Within WC, CdRb2F2Br2 [I4/mmm, no. 139] (remark: without LO-TO splitting) is found to have a highest zone-center phonon frequency of 293 cm-1.
Within PBEsol, ZrWGe2Si2 [P4mm] (remark: without LO-TO splitting) is found to have a highest zone-center phonon frequency of 356 cm-1.